Simulation summary

compound & system & functional & remark & segregation energy from the fifth atomic layer to the top atomic layer (a threefold site) (negative if favourable) [eV] \\
\hline
H-covered GaN(000$\bar{1}$) surface & neutral O atom on N's site, 75% H coverage of the top-layer atoms, lateral cell area 1.05 nm² & rev-vdW-DF2//r2SCAN+rVV10 & r2SCAN+rVV10 missed its lab check; its electronic state is in doubt; the polar slab has an unscreened field & -0.81 \\